With DFT (PBEsol), we obtain for YCr2Si2 (space group I4/mmm) (-2% biaxial strain in the (001) plane) a volume of 15.3 Å³ per atom.